Simulation summary

According to HSE06, Cu2ZnGeS2Te2 (space group P1) has a calculated band gap Eg of 1.10 eV.

According to LDA, the USbS(100) surface (space group P4/nmm, No. 129) (10.0-Å-thick slab) has a DOS near EF (about ±0.2 eV) of 2.038 states/eV per atom, a spin polarization near EF of 85.20 % and a largest single-site spin moment (m_max) of 1.944 μ_B.

According to PBEsol, Ti5Te4 (space group I4/m, No. 87) has a DOS near EF (about ±0.4 eV) of 0.818 states/eV per atom.

According to r2SCAN, the (11-20) surface of Ba2MgSn6 (space group P-3m1) (10.4 Å film) has an average nearest-neighbor distance of 3.083 Å, a height difference between the highest and lowest nuclei in the film of 9.759 Å and a min. internuclear distance of 2.950 Å.

According to r2SCAN+SOC, the PdSrP(11-20) surface (space group P63/mmc, No. 194) (8.2-Å-thick slab) has a DOS near EF (about ±0.2 eV) of 0.626 states/eV per atom.

According to AM05, Ni incorporated on the Hf sublattice (Ni_Hf) (4-fold site) in Hf3Si2 (space group P4/mbm, No. 127) (substituted fraction x = 1/18) (remark: doubtful: it includes the strain energy of another functional's geometry) has a substitution energy of 1.41 eV.

At the MACE-MPA-0 (machine-learned potential) level, the neutral S vacancy (V_S) (5-fold site) in CsPS3 (space group Immm, No. 71) (supercell size: 40 atoms, reference: pure elements) shows an E_f of 0.79 eV.

At the r2SCAN level, a (010)-cut slab of TaHf5C6 (t_film ≈ 15 Å, surface ∥ parent {110}_cubic, outermost C → Si) shows a DOS near EF (about ±0.2 eV) of 0.314 states/eV per atom.